With r²SCAN, we obtain for chalcopyrite GaAlP2 a formation energy per atom of -0.63 eV atom⁻¹. With r²SCAN, we obtain for HfNbC (space group Pnma, orthorhombic) a formation energy per atom of -0.64 eV atom⁻¹. Calculations on Fe8Ni (space group R-3, rhombohedral) with r²SCAN yield a formation energy per atom of -0.04 eV atom⁻¹. Calculations on UH3CPO5 (space group P-1) with r2SCAN+rVV10 yield a formation energy per atom of -1.91 eV atom⁻¹. With r²SCAN, we obtain for HfTi4N (space group C2/c, monoclinic) a formation energy per atom of -0.69 eV atom⁻¹. Calculations on Ca5CuO6 (space group C2/m, monoclinic) with r2SCAN+U yield a formation energy per atom of -2.81 eV atom⁻¹. Calculations on Fe2CoAl (space group F-43m, cubic) with r²SCAN yield a formation energy per atom of -0.22 eV atom⁻¹. With r²SCAN, we obtain for Na2Cu2ThTe4 (space group C2/m) a formation energy per atom of -0.91 eV atom⁻¹. With r²SCAN, we obtain for V2Fe3Pt3 (space group P4/mmm, tetragonal) a formation energy per atom of -0.38 eV atom⁻¹. With r²SCAN, we obtain for beta-molybdenum disilicide a formation energy per atom of -0.44 eV atom⁻¹. Measurements on MoSi2 (tetragonal, I4/mmm) find a formation enthalpy of -131.8 kJ/mol (298 K). With r2SCAN+rVV10, we obtain for Mn2Ni (space group Pnma) a formation energy per atom of -0.16 eV atom⁻¹. With r²SCAN, we obtain for Nb3S4 (space group P63/m, hexagonal) a formation energy per atom of -1.30 eV atom⁻¹.